First-principles data

When Bi2SSeTe (R3m) (R3m order with 50% unlike pairs) is calculated with revPBE+D3(BJ) (remark: doubtful: it includes the strain energy of another functional's geometry), the energy relative to the R3m order with 100% unlike pairs is 5.212 meV/atom.